## β-Ga2O3 (C2/m), H_i
a hydrogen-like model (on r2SCAN's band mass) results
remark: a hydrogen-like estimate
deepest defect level from the nearest band edge (HSE06): 0.03 eV
EC − ED of interstitial hydrogen (HSE06): 0.03 eV